Simulation summary

With r2SCAN meta-GGA, we obtain for Ca4I5Br3 (space group #8) a mean distance from Br to its 3 nearest neighbours of 2.939 Å and a mean distance from I to its 3 nearest neighbours of 3.130 Å.